Computed values

Calculations on a neutral Te-on-Ge antisite in α-GeTe in R3m (32-atom cell, Ge-rich) with DFT (LDA) (remark: doubtful: it includes the strain energy of another functional's geometry) yield a formation energy of 1.21 eV. With RPBE, we obtain for a neutral indium-site vacancy (VIn) in In2GeSiO7 in Cm (pure-element reservoirs, 33-atom supercell) (remark: doubtful: it includes the strain energy of another functional's geometry) a formation energy of 8.61 eV. Calculations on a neutral oxygen-site vacancy (VO) (site 2 of 3) in ZrTi3O8 in Cmmm (pure-element reservoirs, 24-atom supercell) with MACE-MPA-0+D3(BJ) (machine-learned potential) yield a formation energy of 4.63 eV. Calculations on a neutral silicon-site vacancy (VSi) (site 2 of 2) in CdZnSi2O6 in R3 (pure-element reservoirs, 40-atom supercell) with DFT-PBE (remark: doubtful: it includes the strain energy of another functional's geometry) yield a formation energy of 13.01 eV. With DFT-PBE, we obtain for neutral antisite arsenic on the gallium sublattice (AsGa) (next to 1 As and 3 Sb) in CuPt-ordered Ga2AsSb (pure-element reservoirs, 28-atom supercell) a formation energy of 1.49 eV. Calculations on a neutral interstitial copper atom (Cu_i) in Ge3Si3N8 in P-6 (pure-element reservoirs, 28-atom supercell) with DFT-r2SCAN (remark: doubtful: it includes the strain energy of another functional's geometry) yield a formation energy of 4.03 eV. Calculations on a neutral copper-site vacancy (VCu) in CaCuF4 in I4/mcm (pure-element reservoirs, 24-atom supercell) with DFT (LDA) (remark: doubtful: it includes the strain energy of another functional's geometry) yield a formation energy of 4.00 eV. Calculations on a neutral H interstitial in PdAu in R-3m (32-atom cell, Au-rich) with DFT-PBE (remark: doubtful: it includes the strain energy of another functional's geometry) yield a formation energy of -0.03 eV.